DFT results

Crystal & Symmetry & System & Functional & Remark & Result \\
\hline
Hf$_{4}$CN$_{2}$ & I4/mmm & - & PBE & - & DOS within ~0.4 eV of E$_{F}$ 0.413 states/eV per atom \\
ordered Sn$_{0.5}$Ge$_{0.25}$Si$_{0.25}$Te$_{2}$ & Pmmm & - & PBE+D3(BJ) & - & DOS within ~0.4 eV of E$_{F}$ 0.784 states/eV per atom \\
TiTa2Nb3N6 & Cm & +6.75% shear strain between [001] and [010] & PBEsol & - & DOS within ~0.4 eV of E$_{F}$ 0.367 states/eV per atom; strain-induced change in total energy 25.55 meV atom⁻¹; shearing stress (τ) 11.61 GPa \\
TaNbMo2Co8 & P3m1 & +2% uniaxial strain along [1-100] & PBE & - & DOS within ~0.4 eV of E$_{F}$ 1.439 states/eV per atom; degree of spin polarisation around E$_{F}$ -10.62 %; highest spin moment of any atom 0.959 μB \\
Na2Pd3Ni3Ge4 & P6/mmm & -1% uniaxial strain along [0001] & PBE & - & DOS within ~0.4 eV of E$_{F}$ 0.373 states/eV per atom; strain-induced change in total energy 0.708 meV atom⁻¹; uniaxial stress σ (positive in tension) -1.179 GPa \\
TaMo$_{3}$S$_{8}$ & P-6m2 & uniaxial ε_[0001] = +4.5%, ε$_{⊥}$ = 0 & GFN1-xTB (tight binding) & doubtful: it relaxed to a cell whose proportions differ from the given one's by over 8% & DOS within ~0.4 eV of E$_{F}$ 0.204 states/eV per atom; strain-induced change in total energy 7.268 meV atom⁻¹; uniaxial stress σ (positive in tension) 2.540 GPa \\
WSnS$_{2}$Te$_{2}$ & Imm2 & (100)-plane biaxial strain: +1%, cell clamped out of plane & PBEsol & - & DOS within ~0.4 eV of E$_{F}$ 0.450 states/eV per atom; strain-induced change in total energy 0.627 meV atom⁻¹; average in-plane stress (tensile positive) 0.427 GPa \\
TiMo2WTe8 & Pmm2 & +1.5% biaxial strain in the (010) plane & rev-vdW-DF2 & - & DOS within ~0.4 eV of E$_{F}$ 0.399 states/eV per atom; strain-induced change in total energy 4.221 meV atom⁻¹; average in-plane stress (tensile positive) 1.871 GPa \\
SrLa$_{2}$Cu$_{2}$O$_{6}$ & I4/mmm & [100] axis strained uniaxially by -3% & PBEsol & - & DOS within ~0.4 eV of E$_{F}$ 0.157 states/eV per atom; strain-induced change in total energy 9.049 meV atom⁻¹; uniaxial stress σ (positive in tension) -7.493 GPa \\
ZrCoAs & P42/mmc & - & r2SCAN & - & DOS within ~0.4 eV of E$_{F}$ 0.674 states/eV per atom; energy relative to the F-43m ordering 503.1 meV atom⁻¹ \\
AlB5P6 & Amm2 & at 2 GPa & GFN1-xTB (tight binding) & - & DOS within ~0.4 eV of E$_{F}$ 0.099 states/eV per atom \\
Ta2CN & Pmmm & Pmmm order & PBEsol & - & DOS within ~0.4 eV of E$_{F}$ 0.366 states/eV per atom \\